We ran r2SCAN on Bi2Ge2Se5 [No. 164] and found that its vertical energy spacing from the valence band edge to the next band below is 0.76 eV.
We ran r2SCAN on ZrPt2Cu [No. 59] and found that its magnetic moment is 0.0 μ_B/atom.